Computed values

Crystal  Symmetry  Case  Theory  Remark  Result
Ca2AgTaO6  P2_1/m  W substituting for Ta  a hydrogen-like model (on r2SCAN's band mass)  a hydrogen-like estimate  position of the defect's donor level below E_CBM 0.03 eV; ionisation energy of the defect's deepest level with respect to the closer band edge 0.03 eV
Sr3Rh2Sn7  Cmmm  -  DFT-r2SCAN  -  bulk modulus K 61 GPa